Simulation summary

LDA predicts that monoclinic Zr₂SOH₂Br₂ (Pm) (remark: doubtful: it includes the strain energy of another functional's geometry) has an energy of mixing from ZrSHBr and ZrOHBr in the R3m structure of 12.31 meV/atom.